DFT results

Crystal & Symmetry & Theory & Energy of formation [eV per atom] \\
\hline
orthorhombic CoW & Pmma, #51 & RPA@r²SCAN & 0.1 \\